## HfSSe (S/Hf/Se, bottom to top) atop monolayer ZrS2, AbC BaC stacking, sites lettered from the bottom, anions in capitals, strained to a common lattice
optB86b-vdW results
remark: not checked against measurements; sensitive to the choice of valence shells
energy measured from that of the AbC AcB stacking sequence: 1.26 meV per unit cell
perpendicular distance between facing atomic planes of neighbouring layers: 3.016 Å

## a bilayer of SnSSe (S-Sn-Se from the bottom) on ZrS2 in AbC CbA stacking, sites lettered from the bottom, anions in capitals, strained to a common lattice
optB86b-vdW results
remark: not checked against measurements; sensitive to the choice of valence shells
energy measured from that of the AbC AcB stacking sequence: 76.40 meV per unit cell
perpendicular distance between facing atomic planes of neighbouring layers: 3.541 Å

## SnSSe (S/Sn/Se, bottom to top) atop monolayer ZrSe2, AbC BaC stacking, sites lettered from the bottom, anions in capitals, strained to a common lattice
LDA results
remark: not checked against measurements; rough, as the gap is nearly or fully closed
energy measured from that of the AbC AcB stacking sequence: 19.22 meV per unit cell
perpendicular distance between facing atomic planes of neighbouring layers: 2.873 Å
electrostatic potential difference (vacuum above minus vacuum below): 125.6 mV
interlayer shear frequency ω_S in the rigid-layer model: 13.9 cm⁻¹
interlayer breathing mode frequency in the rigid-layer approximation: 32.3 cm⁻¹

## CdCl2/CdCl2 bilayer in AbC CbA registry with the top layer rotated in plane by 180°, sites lettered from the bottom, anions in capitals
rev-vdW-DF2 results
remark: not checked against measurements
energy measured from that of the AbC AcB stacking sequence: 57.55 meV per unit cell
perpendicular distance between facing atomic planes of neighbouring layers: 3.607 Å

## a bilayer of BiTeBr (Br-Bi-Te from the bottom) on BiTeBr (Te-Bi-Br from the bottom) in AbC CbA stacking, sites lettered from the bottom, anions in capitals
LDA results
remark: not checked against measurements
energy measured from that of the AbC AcB stacking sequence: 66.86 meV per unit cell
perpendicular distance between facing atomic planes of neighbouring layers: 3.586 Å

## bilayer of SnSSe (S-Sn-Se from the bottom) with its upper layer shifted 5/6 of the cell's long diagonal from AbC CbA stacking, sites lettered from the bottom, anions in capitals, AbC AcB is at 1/3
r2SCAN+rVV10 results
remark: not checked against measurements
energy measured from that of the AbC AcB stacking sequence: 49.26 meV per unit cell
perpendicular distance between facing atomic planes of neighbouring layers: 3.532 Å
electrostatic potential difference (vacuum above minus vacuum below): 588.8 mV

## stack of two oppositely oriented MgCl2 monolayers halfway between the AbC AcB and AbC BaC arrangements, sites lettered from the bottom, anions in capitals
rev-vdW-DF2 results
remark: not checked against measurements
energy measured from that of the AbC AcB stacking sequence: 9.33 meV per unit cell
perpendicular distance between facing atomic planes of neighbouring layers: 3.192 Å